First-principles data

| Crystal | Space group | System | Functional | Result |
|---|---|---|---|---|
| zinc-blende CdTe | F-43m | Pt_i defect | DFT-HSE06 | shortest Pt–Te separation, defect charge +1 2.67 Å; shortest Pt–Te separation, defect charge 0 2.73 Å |
| BiSbTe3 | P2/m | Pt_Sb defect, ordered alloy | DFT-HSE06 | shortest Pt–Te separation, defect charge +1 2.71 Å; displacement of Pt from the lattice site in charge state +1 0.28 Å; shortest Pt–Te separation, defect charge -1 2.65 Å; displacement of Pt from the lattice site in charge state -1 0.28 Å |